Simulation summary

rev-vdW-DF2 run on SiH3SiH2SiH2 on Si-terminated tetragonal MoSi2(112) in the presence of preadsorbed oxygen (12.1 × 10¹⁴ atoms/cm²), 1.24 nm² surface supercell (remark: the surface itself rearranges; the layer has a lower arrangement that the search missed; may include a further rebuilding of the surface) finished: net Bader charge on the adsorbate = 0.06 e, work function change on adsorption = -0.55 eV, highest harmonic wavenumber of the adsorbate = 2193 cm-1
r²SCAN+rVV10 run on wurtzite GaN doped with 4.17% Er on the cation sites, fully relaxed, single Ga46Er2N48 SQS finished: volume per cation site = 23.05 Å³, c/a ratio = 1.624, mean internal parameter u = 0.3775
r²SCAN with half a core hole run on amorphous InGaZnO4, O atom (neighbours Ga at 1.91 Å (which has 5 O), Zn at 2.01 Å (4 O), In at 2.17 Å (5 O), In at 2.21 Å (5 O); 2.6 Å from the defect) at an O vacancy (charge +2; the missing O was bonded to 2 In, 1 Ga and 1 Zn; nearest metals In at 2.3 Å, Zn at 2.4 Å, In at 2.5 Å, Ga at 2.8 Å and Zn at 3.3 Å) (remark: such values missed their lab check; a learned potential made the glass) finished: shift of the onset of the O K-edge absorption (relative to the same atom without the defect) = 0.05 eV, shift of the centroid of the O K-edge absorption (relative to the same atom without the defect) = -0.17 eV
r²SCAN+rVV10 run on initially bare monoclinic HfO2(-111), after adsorbing 5.3 HBr per nm², removal of one surface atom as H2O(g), 1.31 nm² cell (remark: not checked against measurements; a rebuilt layer, which a real surface needn't reach; an upper bound) finished: removal energy (at the easiest site found, with any ligands taken from the surface) = 1.46 eV
r2SCAN run on Zr5Sn3P (P6_3/mcm, No. 193), r2SCAN-optimized geometry finished: mean Fermi velocity = 3.75 ×10⁵ m/s
LDA on r²SCAN+rVV10 geometries run on a shorted capacitor of polar (Pca21) Hf0.5Zr0.5O2 (111) between Ru(0001) electrodes, 6 cation planes thick, ordered alloy, hcp Ru strained to fit the film, abrupt single-domain model, polarization counted from cubic fluorite, polarized from bottom to top, with one O vacancy just above cation plane 5 from the bottom (by its place in the cubic fluorite), on a site that is threefold in the bulk, one per 45 Å², neutral cell (remark: not checked against measurements) finished: vacancy formation energy (relative to O2 at 0 K, uncorrected) = 5.41 eV
ωB97M-V/SMD//B3LYP-D4 with no outer waters run on [MoOCl(OH)3(H2O)]⁻ in aqueous solution, distorted O_h, 2S+1 = 2 finished: HOMO energy = -8.538 eV, LUMO energy (may be a diffuse state) = 0.325 eV, continuum solvation energy = -283.3 kJ/mol, dipole moment (about the center of mass) = 6.07 D
PBEsol (partly with r²SCAN force constants) + T-matrix and Boltzmann transport run on zinc blende BP, Ta_B center, charge q = 0, 2S = 2, n_def = 1×10²⁰ cm⁻³ (remark: the same calculation in r2SCAN missed its lab check; leaves out scattering by the defect's spin or reorientation; from a small supercell, whose images affect the defect strongly) finished: lattice thermal conductivity at 300 K (with only the defect's mass change) = 124 W/(m K), lattice thermal conductivity at 300 K (with only the defect's force-constant change) = 158 W/(m K)
PBE0-D3(BJ)//ωB97X-D3(BJ) run on gas-phase OH⁺ formation via e⁻ + RuCl(OH) → RuCl + OH⁺ + 2e⁻ (remark: not checked against measurements) finished: thermochemical threshold energy at 0 K = 16.70 eV
r²SCAN ΔSCF on r²SCAN+rVV10 geometries run on clean (010)-oriented NiSi surface (Pnma convention, b shorter than a and c), C atom (in C4F5; bonded to 2 F and C) of reacted hexafluorobutadiene (split into C4F5 (on Ni and Si) and F (on Si)), areal coverage of 0.89 per square nanometer (remark: its lab check passed, but had no case like this; the thin slab distorts; the surface is metastable, as it has a lower form; other products may be lower) finished: core-level C 1s binding energy (from the Fermi level, calibrated to one measured line) = 287.35 eV
r²SCAN+rVV10 run on polar Pca2₁ HfO2 with cation-site Y and anion-site F fractions of 12.5% and 6.25% respectively, no applied stress, random alloy modelled by one Hf28Y4O60F4 SQS, single-domain, axis convention: 1 the longest axis, 3 parallel to P on the fluorite-referenced branch (remark: not checked against measurements) finished: elastic constant C11 = 391 GPa, elastic constant C22 = 388 GPa, elastic constant C33 = 383 GPa, elastic constant C23 = 133 GPa, elastic constant C13 = 122 GPa, elastic constant C12 = 154 GPa
r²SCAN+rVV10 run on polar orthorhombic (Pca21) HfO2 with Sc on 12.5% of the cation sites and Nb on 12.5% of the cation sites, stress-free, one quasi-random Hf24Sc4Nb4O64 cell finished: effective coordination number of O = 3.4, mean bond length of O = 2.115 Å
PBEsol on rescaled r²SCAN geometries run on TiSi (Pnma, No. 62), freestanding [010]-oriented nanowire, 0.45 nm in diameter,, periodic Ti2Si2 cell of 4 atoms, current parallel to the wire, at 300 K (remark: not checked against measurements; a lower magnetic state may have been missed) finished: ballistic conductance (Fermi level shifted by -0.2 eV) = 2.07 G₀, ballistic conductance (Fermi level shifted by -0.1 eV) = 2.29 G₀, ballistic conductance (Fermi level shifted by +0.1 eV) = 1.70 G₀, ballistic conductance (Fermi level shifted by +0.2 eV) = 2.28 G₀
RPBE//r²SCAN+rVV10 run on Si(100)(2×1) with two F atoms per dimer (one on each Si), etch step (*Si)SiF3 + H2O(g) → *SiH + SiF3(OH)(g) (H2O breaking the last Si-Si back bond; once the site has reacted with 2 F2), 1.18 nm² supercell (remark: not checked against measurements) finished: adsorption energy before reaction (negative if bound) = 0.12 eV
B2GP-PLYP-D3(BJ)//ωB97X-D3(BJ) run on the gas-phase dissociation SiH3(Me-amd) → SiH3 + Me-amd, Me-amd: N,N'-dimethylacetamidinato (remark: not checked against measurements) finished: bond dissociation energy at 0 K = 3.99 eV
scalar-relativistic LDA run on isolated system of one neutral bromine atom and one neutral rhenium atom, lowest state found, referenced to the free atoms (remark: not checked against measurements; lacks spin-orbit coupling, which matters here) finished: interaction energy (1.8 Å apart) = 1.102 eV, interaction energy (2 Å apart) = -2.555 eV, interaction energy (2.2 Å apart) = -3.617 eV